Calculated properties

BLaPt₂ [#180]
functional: r2SCAN
formation energy: -1.00 eV/atom